Crystal & Space group & Method & Average of the 3 shortest interatomic distances from the S site [Å] \\
\hline
WMo$_{2}$VS$_{8}$ & Pm & r²SCAN+D3(BJ) & 2.409 \\
PtPdS$_{4}$ & P2/m & rev-vdW-DF2 & 2.407 \\